Computed values

1. trigonal HgBS (P-3m1): r2SCAN+rVV10 ρ_calc 7.73 g/cm3, energy above the lowest-energy combination of other phases 43 meV/atom, atomization energy per atom 3.66 eV atom⁻¹, density of states at the Fermi energy 0.05 per eV per atom
2. orthorhombic KCaVO4 (Cmcm): HSE06 ρ_calc 3.02 g/cm3, energy above the lowest-energy combination of other phases -11 meV/atom